First-principles data

Cs3Li3As2 (cesium lithium arsenide) (No. 166) was studied in MACE-MPA-0 (machine-learned potential), where its G_Hill equals 6.57 GPa, its Hill-averaged Young's modulus equals 17.19 GPa, its C11 equals 23.23 GPa, its C12 equals 7.99 GPa, its C13 equals 11.93 GPa and its C33 equals 26.20 GPa.
Within HSE06 hybrid DFT, Pu4SeS3 (Pm-3m) (+2.4% biaxial strain in the (001) plane, other dimensions held) is found to have an average DOS within approximately ±0.2 eV of the Fermi level of 0.359 states/eV per atom, a spin polarization ratio near the Fermi energy of 59.74 % and a maximum atom-resolved spin moment of 5.160 Bohr magnetons.
Within SevenNet-0 (machine-learned potential), HfTi2Cr2N5 (hafnium titanium chromium nitride) (No. 160) (biaxial ε∥ = -2.4%, (10-10) plane) is found to have an elastic strain energy of 8.689 meV/atom and a mean in-plane stress σ∥ (positive = tensile) of -5.902 GPa.
Within TM, lead(IV) sulfide (No. 225) is found to have a theoretical Eg of 0.00 eV.
intermetallic CoIr2Al2 (No. 139) was studied in DFT (PBEsol), where its D_calc equals 11.89 g/cc, its average nearest-neighbor distance ⟨dNN⟩ equals 2.572 angstrom, its lattice parameter a equals 2.787 angstrom, its unit-cell edge length c equals 17.89 angstrom and its average nearest-neighbor distance at the 12-coordinate Ir site equals 2.647 angstrom.
aluminum nitride (No. 225) (-0.75% axial strain in the [001] direction) was studied in MEAM (force field), where its elastic strain energy equals 0.608 meV/atom and its axial stress under uniaxial loading (tensile positive) equals -3.084 GPa.
Within mBJ, SrCaSiO4 (Cmcm) is found to have a me* of 0.72 m_0.
CdRhF6 (cadmium rhodium fluoride) (No. 163) was studied in MACE-MPA-0 (machine-learned potential), where its softest optical mode frequency at q = 0 (negative if unstable) equals 68.53 cm-1.
Within HSE12s, intermetallic Pt6Cu2Zn (No. 69) (with the lattice vectors of Au6Cu2Zn) (remark: doubtful: it relaxed to a cell whose proportions differ from the given one's by over 8%) is found to have an average DOS within approximately ±0.2 eV of the Fermi level of 0.461 states/eV per atom.
Within MVS, Y6NbSe12 (yttrium niobium selenide) (No. 148) (biaxial ε∥ = -3%, (0001) plane) is found to have an average DOS within approximately ±0.4 eV of the Fermi level of 0.436 states/eV per atom.
Within HSE06 hybrid DFT, Cs2NaFeF6 (Fm-3m) is found to have a G_Hill of 17.81 GPa, a Hill-averaged Young's modulus of 46.03 GPa, a C11 of 51.40 GPa, a C12 of 29.73 GPa, a C44 of 24.84 GPa and a maximum atom-resolved spin moment of 4.274 Bohr magnetons.
Zn3Hg3Se5Te (P3m1) was studied in DFT-LDA, where its mean atomic volume equals 26.4 Å³ per atom.